First-principles data

## NiCuAl3 (P3m1)
PET-OMat-S (machine-learned potential) results
volume: 14.2 Å³ per atom

## cadmium metagermanate ilmenite (R-3)
DFT (LDA) results
energy of formation: -1.77 eV per atom